First-principles data

We ran r2SCAN-D4//ωB97X-D3(BJ) on the gas-phase DEA reaction GeHFCl2 + e⁻ → GeHCl2 + F⁻ (remark: not checked against measurements) and found that its thermochemical threshold Eth(0 K) is 1.90 eV.
When the dication [Pb(NH3)3(H2O)2]²⁺ in water (roughly square pyramidal, singlet) is calculated with ωB97M-V/SMD//B3LYP-D4 with no outer waters, the intrinsic atomic orbital (IAO) charge of the Pb atom is 1.21 e, the average net charge per ammonia ligand from IAO population analysis is 0.21 e, the mean IAO partial charge on the H₂O ligands is 0.08 e and the IAO charge on the most positive H is 0.419 e.
We ran r2SCAN+rVV10 on the reaction Be (adatom) + Ga (top layer) → Be (top layer) + Ga (adatom) (incorporation of an adatom) on clean GaN (11-20) (in-plane supercell area 1.14 nm²) and found that its Bader charge of the Be atom (as an adatom) is 1.25 e and its Bader charge of the Be atom (in the top layer) is 1.72 e.
We ran r2SCAN ΔSCF on r2SCAN+rVV10 geometries on a C atom (bonded to 3 H and Ga; one of 2 alike) of intact adsorbed GaMe3 on bare, unpassivated NiSi(010) (space group No. 62, Pnma setting, b shortest) (surface coverage 0.89 nm⁻²) (remark: its lab check passed, but had no case like this; the thin slab distorts; the surface is metastable, as it has a lower form; at best metastable, as a reacted form is lower) and found that its C 1s binding energy (referenced to the Fermi level, calibrated to one measured line) is 283.14 eV.
When an In atom (bonded to 6 O at 2.12 to 2.33 Å) in amorphous mixed oxide of indium, gallium and zinc in the atomic proportions 2:2:1 (defect-free, melt-quenched sample 8) is calculated with HSE06 on r2SCAN geometries (remark: such values missed their lab check, which had only other elements; a learned potential made the glass; the sign means little, as η is near 1), the nuclear quadrupole interaction constant C_Q(¹¹⁵In) is 168 MHz.
When gaseous InPhCl2 (name: dichloro(phenyl)indium) is calculated with ωB97M-V//ωB97X-D3(BJ), the weight of C-centered 2p orbitals in the vertical-ionization hole orbital is 98 % and the √⟨r²⟩ of the orbital emptied upon vertical ionization is 1.8 Å.
When the reaction InMe3 → C3H8In* + H* (by C-H scission, with the H going to the surface's N; InMe3 = trimethylindium) on TiN (100), bare (surface cell area 1.16 nm², p = 10 Pa) is calculated with transition-state theory on r2SCAN+rVV10 (remark: this method missed its lab check on sticking probabilities; with estimated vibrations), the log10 of the prefactor of the reaction from the adsorbed state in s⁻¹ at 250 °C is 13.0 and the common logarithm of the forward reaction rate coefficient (per second, from the adsorbed state) at 250 °C is 1.2.
We ran r2SCAN ΔSCF on r2SCAN+rVV10 geometries on a C atom (in C5H15N2Si; bonded to 3 H and Si) of the adsorbed product of the step O-H* + SiMe2(NMe2)2 → O-SiMe(NMe2)2* + CH4 on SiO2(101) (α-cristobalite, single SiOH: 4.9 nm⁻²) (surface coverage 0.61 nm⁻²) (remark: not checked against measurements; the product may have lower forms) and found that its ΔEb(C 1s) vs. C bound to 3 H and one Si in gaseous (CH3)2Si[N(CH3)2]2 is 0.23 eV, its initial-state shift ΔE_init(C 1s) relative to C bonded to 3 H and Si in a free SiMe2(NMe2)2 molecule is 0.79 eV and its final-state screening contribution to the C 1s core-level shift vs C bound to 3 H and one Si in gaseous bis(dimethylamino)dimethylsilane is -0.56 eV.
We ran ωB97X-D3(BJ) on the SiHCl3 + CH3OH → SiHCl2OCH3 + HCl protolysis transition state in the gas phase (on the singlet potential energy surface) and found that its d(Si–Cl) of the breaking bond is 2.57 Å, its order of the breaking silicon-chlorine bond from Mayer analysis is 0.53, its d(H–O) of the breaking bond is 1.07 Å, its order of the breaking hydrogen-oxygen bond from Mayer analysis is 0.63, its length of the forming Si–O bond is 1.76 Å and its Mayer bond order (MBO) of the Si–O bond being formed is 0.82.
When the reaction N-H* + Hf(NEtMe)4 → N-Hf(NEtMe)3* + HNEtMe (first ligand exchange) on AlN(10-10) with full NH2 coverage of the surface Al sites and full H coverage of the surface N sites (one per site) (in-plane supercell area 0.93 nm²) is calculated with transition-state theory on r2SCAN+rVV10 (remark: this method missed its lab check on barriers; crowded by its periodic images), the base-10 logarithm of the rate constant (s⁻¹) at 100 °C, with the adsorbed state as the initial state is 3.8, the base-10 logarithm of the rate constant (s⁻¹) at 200 °C, with the adsorbed state as the initial state is 5.7, the base-10 logarithm of the rate constant (s⁻¹) at 300 °C, with the adsorbed state as the initial state is 7.0 and the base-10 logarithm of the rate constant (s⁻¹) at 400 °C, with the adsorbed state as the initial state is 7.8.
When the model's 80 Ge atoms bonded to four Ge in the Ge in a stack of (001)Ge/SiO2 structure is calculated with PBEsol on HSE06 geometries (remark: atoms' shifts narrowly missed their lab check; one small model of the interface), the avg. initial-state Ge 2p CLS vs. mean BE of interior Ge is -0.02 eV, the lower end of the range of initial-state Ge 2p binding energy shifts from the average line inside the Ge is -0.27 eV and the maximum initial-state Ge 2p core-level shift relative to the mean line inside the Ge is 0.07 eV.
We ran r2SCAN on r2SCAN+rVV10 geometries on a C atom (bonded to 3 H and C; the lower in binding energy of 2 such; one of 3 alike) of gaseous (tert-butylimido)tris(diethylamido)niobium (Nb(NtBu)(NEt2)3) (isolated gas-phase molecule) and found that its Bader effective charge of carbon in the ground state is 0.03 e and its Bader charge of C with the core hole (hole charge included) is -1.09 e.
When Mo on In's site in bixbyite In2O3 [Ia-3] (C2-symmetric In site, charge +3) is calculated with DFT-HSE06, the nearest-neighbor Mo–O distance (2 O atoms) is 1.82 Å, the Mo–O stretching force constant for the 2 nearest O neighbors is 16.8 eV/Å², the 3rd to 4th shortest Mo–O interatomic distance is 1.84 Å, the radial force constant per pair for the 3rd to 4th shortest Mo–O distances is 15.7 eV/Å², the d(Mo–O) for the 5th–6th nearest O atoms is 2.19 Å and the radial spring constant between molybdenum and the 5th to 6th closest oxygen atoms is -0.2 eV/Å².
We ran ωB97X-D3(BJ) on TS(PtCl2(CO)2 + Si2H6 → Pt(SiH3)Cl(CO)2 + SiH3Cl, gas-phase silylation) (2-step reaction in the singlet state, step 1) and found that its silicon–chlorine distance for the bond that the reaction forms is 3.07 Å and its Mayer bond order of the Si–Cl bond formed in the reaction is 0.06.
When Pt replacing Zr (PtZr) in baddeleyite (zirconium(IV) oxide) (charge 0, atom: Pt with 6 O at 1.98 to 2.14 Å, part of the defect) is calculated with r2SCAN ΔSCF (remark: such values missed their lab check, which had only other elements), the Pt 4f core-level binding energy shift relative to substitutional Pt on the Zr site in charge state -2 is 2.88 eV, the Pt 4f initial-state CLS vs. Pt_Zr (q = -2) is 3.14 eV and the final-state component of the Pt 4f CLS (vs. Pt_Zr with q = -2) is -0.26 eV.
When an adlayer of CO on Si-terminated HfSi(210) (axes b < c < a) (1.07 nm² cell) is calculated with rev-vdW-DF2, the electron work function at a surface coverage of 0.9 nm⁻² is 4.67 eV, the mean Bader charge per adsorbate at 0.9 per nm² is -0.93 e, the electron work function at a surface coverage of 3.7 nm⁻² is 5.26 eV, the mean Bader charge per adsorbate at 3.7 per nm² is -0.92 e, the electron work function at a surface coverage of 5.6 nm⁻² is 5.34 eV and the mean Bader charge per adsorbate at 5.6 per nm² is -0.32 e.
When a C atom (bonded to 3 H and C; one of 12 alike) of gaseous tetrakis(tert-butoxo)titanium (Ti(OtBu)4) (isolated gas-phase molecule) is calculated with r2SCAN+rVV10, the bond distance R(C–H) is 1.09 Å and the C-C bond distance is 1.52 Å.
When an O atom (bonded to 3 In and 1 Zn; 3.25 Å from the defect) at an O vacancy holding one H (charge -1; as H on metal; the missing O was bonded to 2 In and 1 Zn; nearest metals Ga at 1.1 Å, Zn at 1.8 Å, Zn at 2.0 Å, In at 3.3 Å and Zn at 3.4 Å) in amorphous mixed oxide of indium, gallium and zinc in the atomic proportions 3:1:1 is calculated with DFT-r2SCAN (remark: not checked against measurements; a learned potential made the glass; it may ionize in a larger cell; metals trap two of the electrons, and in HSE06 such forms are almost never as stable as charge +1; without the cell's charged background, about 0.2 eV higher per unit of positive charge; with the core hole its sign may differ), the initial-state O 1s core-level binding energy shift relative to the O average in the defect-free film is 0.41 eV and the initial-state ΔBE(O 1s) vs. the same atom without the defect is 0.04 eV.
We ran HSE06 + Boltzmann transport with a constant mean free path on Nb5Ge3B [P63/mcm] (DFT-r2SCAN optimised crystal structure) (remark: the same calculation in r2SCAN missed its lab check; a component's sign depends on the scattering that is assumed) and found that its ordinary Hall effect (OHE) coefficient in a weak a-axis magnetic field at 295 K (negative for electrons) is -1.08 ×10⁻¹⁰ m³/C, its 295 K low-field ordinary Hall coefficient (B along c, electrons negative, holes positive) is 2.47 ×10⁻¹⁰ m³/C and its direction-averaged ordinary low-field Hall coefficient RH at 295 K (negative for electrons) is 0.101 ×10⁻¹⁰ m³/C.
We ran r2SCAN+rVV10 on the short-circuited Nb(110)/Pca2_1-Hf0.5Zr0.5O2(001)/Nb(110) heterostructure (8 cation planes thick, ordered alloy, bcc Nb strained to fit the film, abrupt single-domain model, polarization counted from cubic fluorite, at the interface that the polarization points away from) (remark: not checked against measurements) and found that its density of atomic contacts across the interface between film-side Hf and electrode-side Nb is 11.4 per nm², its shortest contact distance between film Hf and electrode Nb atoms is 3.10 Å and its average Hf(film)–Nb(electrode) bond length is 3.33 Å.
When the reaction N-H* + MoO2Cl2 → N-MoO2Cl* + HCl at a full inhibitor layer of methanesulfonic acid (bound by MeSO3H + NH2* → CH3SO3* + NH3; 3.4 per nm²), less one molecule per cell, on amorphous Si3N4 with 4.3 NH2 and 4.3 NH per nm² (1.16 nm² cell) is calculated with HSE06-D3(BJ)//r2SCAN+rVV10 (remark: not checked against measurements; its edge-sharing tetrahedra may be unusually reactive; one patch of a glass that a learned potential made; the slab has a lower form), the ETS − E(separated reactants) is 0.36 eV, the activation energy from the adsorbed state is 1.57 eV, the reaction energy with the products still adsorbed, referenced to the separated reactants is -0.37 eV and the reaction energy from the separated reactants to the separated products is 0.00 eV.
We ran ωB97M(2)//PBE0-D3(BJ) on the gas-phase reaction Fe(acnac)3 → Fe(acnac)2 + acnac (acnac: 4-methylamino-3-penten-2-onato) (remark: not checked against measurements; the functionals disagree widely; far from the other functionals; a ground state's spin is unsure) and found that its ΔH_diss(298 K) of the bond is 262.0 kJ mol⁻¹.
We ran ωB97M-V/SMD//B3LYP-D4 on the aqueous cleavage of the Si-N bond of Si(OH)3-N(SiH3)2 (a cluster model of silicon nitride) by HF with acetic acid (3 further explicit waters, etchant at 1 mol/L, its parts already together, associative path) (remark: this method missed its lab check) and found that its free energy of the product complex with respect to the isolated reactants at 25 °C is -27.7 kJ mol⁻¹.
We ran DD-PBE0 on HSE06 geometries on the vacancy-vacancy pair (VO–VHf) in hafnium(IV) silicate [I41/amd] (charge -3, spin 1/2, about Cs symmetry, nucleus: O with 1 Si at 1.63 Å and 2 Hf at 2.12 to 2.29 Å, 3.31 Å from the atom with the most spin, mean of 2 alike) (remark: the sign means little, as η is near 1) and found that its ¹⁷O quadrupolar coupling constant CQ is 3.02 MHz.
We ran r2SCAN+rVV10 on vacancy-compensated Cr-doped Pca2₁ Hf0.5Zr0.5O2, Cr on 6.25% of cation sites and vacancies on 1.56% of O sites (relaxed lattice parameters and positions (zero stress), one Hf15Zr15Cr2O63 SQS, no configurational averaging) and found that its volume/cation is 33.28 Å^3, its average polar distortion amplitude per anion, measured from the fluorite positions is 0.263 Å and its total magnetic moment of the cell (spin only, ferromagnetic initialization) is 6 μ_B.
When Mn on Mg's site in MgO [Fm-3m] (neutral, 5 unpaired electrons, 1e20 defects/cm³) is calculated with PBEsol (partly with r2SCAN force constants) + T-matrix and Boltzmann transport (remark: the same calculation in r2SCAN missed its lab check; leaves out scattering by the defect's spin or reorientation), the lattice thermal conductivity at 300 K with defect scattering from the mass difference only is 47.3 W m-1 K-1 and the lattice thermal conductivity κL at 300 K including only the force-constant perturbation of the defect is 52.1 W m-1 K-1.
When SrTiO3 (perovskite, 8 f.u. cell, 4 Ba in place of Sr) (one quasi-random cell, (001) film at -1% biaxial strain, space group P42mc, pseudocubic axes a ≤ b, single domain at 0 K and fixed strain) is calculated with DFT (LDA) (remark: the same calculation in r2SCAN+rVV10 missed its lab check; for one orientation of the dopants; the cell is polar, so this may be a frozen ferroelectric's response; omits the quantum motion that keeps real SrTiO3 non-polar), the mean zero-frequency dielectric permittivity ε(0) is 149, the out-of-plane static dielectric constant is 55.5, the total (electronic + ionic) dielectric constant along a is 196, the zero-frequency dielectric constant for E ∥ b is 196 and the εc(0) is 55.5.
We ran r2SCAN with HSE06 band edges on Ge replacing Mg (GeMg) in rutile magnesium difluoride [P42/mnm] (optimal growth conditions for doping, Ge at 0 eV and Mg at -4.7 eV on a chemical-potential scale where the pure elements are 0) (remark: not checked against measurements) and found that its charge-state +1 formation energy (EF at the VB maximum) is -2.57 eV, its charge-state 0 formation energy (EF at the VB maximum) is 1.53 eV, its charge-state -1 formation energy (EF at the VB maximum) is 10.39 eV, its charge-state -2 formation energy (EF at the VB maximum) is 20.09 eV and its defect formation energy with EF halfway between the VBM and CBM is 1.53 eV.
We ran DFT-PBEsol on SrTiO3 (perovskite, 8 f.u. cell, 4 Sn in place of Ti) (one quasi-random cell, stress-free, space group Cc, pseudocubic axes a ≤ b ≤ c, single domain at 0 K and fixed strain) (remark: the same calculation in r2SCAN+rVV10 missed its lab check; the cell is polar, so this may be a frozen ferroelectric's response; its symmetry isn't settled; omits the quantum motion that keeps real SrTiO3 non-polar) and found that its mean zero-frequency dielectric permittivity ε(0) is 48.7, its total (electronic + ionic) dielectric constant along a is 70.8, its zero-frequency dielectric constant for E ∥ b is 37.6 and its εc(0) is 37.6.
We ran r2SCAN+rVV10//rev-vdW-DF2 on cyclo[C(C(C)(CH3))CCC(CH)CHCH]* + O* → cyclo[C(C(C)(CH3))CCC(C)CHCH]* + OH* on Ru(0001) (remark: not checked against measurements) and found that its reaction energy with each species adsorbed separately is 0.70 eV.
When the gas-phase dissociative ionization e⁻ + BuPO3H2 → CH2CH2P(O)(OH)2 + C2H5⁺ + 2 e⁻ (parent molecule: butylphosphonic acid) is calculated with ωB97M-V//ωB97X-D3(BJ) (remark: not checked against measurements), the thermochemical threshold Eth(0 K) is 11.74 eV.
When the elementary step CH2CH* → C2H2* + H* at the Al/Sc-terminated (111) surface of Al3Sc is calculated with RPBE//rev-vdW-DF2 (remark: not checked against measurements), the reaction energy with each species adsorbed separately is -0.27 eV.